the aqueous cleavage of the B-O bond of B(OH)2-OSi(OH)3 (a cluster model of borosilicate glass) by HF2⁻ (6 further explicit waters, etchant at 1 mol/L, associative path) was studied in r2SCAN-D4/SMD//B3LYP-D4 (remark: this method missed its lab check; in ωB97M-V/SMD it lies below a neighboring minimum, so is no barrier from that side), where its Gibbs energy of the second transition state relative to the separated reactants (H transfer, 25 °C) equals 6.9 kJ/mol.
Within PBE0-D3(BJ)/SMD//B3LYP-D4, Si–O bond cleavage in Si(OH)₂F-OSiH₃ (a cluster model of SiO₂) by HF₂⁻ in aqueous solution (plus 6 explicit H2O, etchant conc. 1 M, proceeding associatively) (remark: this method missed its lab check; in ωB97M-V/SMD it lies below a neighboring minimum, so is no barrier from that side) is found to have a Gibbs energy of the second transition state relative to the separated reactants (H transfer, 25 °C) of 31.0 kJ/mol.
the aqueous cleavage of the Al-O bond of Al(OH)F(H2O)-OAl(OH)2(H2O) (a cluster model of Al2O3) by HCl (3 further explicit waters, etchant at 1 mol/L, its parts already together, a path on which the metal first binds the new group) was studied in ωB97M-V/SMD//B3LYP-D4 (remark: this method missed its lab check; includes the metal's uptake of water; the metal may hold too few waters; forms with a further bridge, which can be much lower, were left out), where its Gibbs energy of the second transition state relative to the separated reactants (Al-O breaks, 25 °C) equals -6.5 kJ/mol.
the aqueous cleavage of the Si-N bond of Si(CH3)2(NH2)-NHSiH3 (a cluster model of SiCN) by F⁻ with NH4⁺ (3 further explicit waters, etchant at 1 mol/L, its parts already together, associative path) was studied in ωB97M-V/SMD//B3LYP-D4 (remark: this method missed its lab check; in ωB97M-V/SMD it lies below a neighboring minimum, so is no barrier from that side), where its Gibbs energy of the second transition state relative to the separated reactants (Si-N breaks, 25 °C) equals 32.6 kJ/mol.